DFT results

## Ba2LaNbO6 (space group C2/m), -1% biaxial strain in the (100) plane
PBE results
elastic strain energy: 2.794 meV/atom
average in-plane normal stress (+ tensile, − compressive): -2.564 GPa

## Ti3Zn (space group Pmm2), +0.75% biaxial strain in the (001) plane
PET-OMat-S (machine-learned potential) results
elastic strain energy: 0.846 meV/atom
average in-plane normal stress (+ tensile, − compressive): 1.091 GPa